Computed values

Formula & Space group & Theory & Energy ħω_pl of the lowest plasma resonance (highest-conductivity or mean polarisation) [eV] \\
\hline
Li$_2$HgZn & F$\bar{4}$3m & r2SCAN+rVV10, for the best-conducting or the mean polarisation & 3.13 \\